Computed values

BiKrF7 (P21/c) was studied in r2SCAN+rVV10, where its hole mass (along b) equals 9.3 m_e and its hole mass (at 24° from [10−1]) equals 14 m_e.

triclinic ordered SrZr0.75Ti0.25O3 (P-1) was studied in DFT-r2SCAN, where its hole mass (at 5° from [110]) equals 2.6 m_e, its hole mass (at 6° from [1−10]) equals 3.4 m_e and its hole mass (at 4° from the normal to the ab plane) equals 5.2 m_e.

Within r2SCAN+U+rVV10, triclinic PbFeBrCl4 (P-1) is found to have a hole mass (at 26° from [11−1]) of 2.0 m_e, a hole mass (at 11° from [111]) of 4.2 m_e and a hole mass (at 4° from [1−10]) of 6.8 m_e.

Within r2SCAN+U, monoclinic MgMnGe2O6 (C2/c) is found to have a hole mass (along b) of 2.2 m_e and a hole mass (along a) of 4.7 m_e.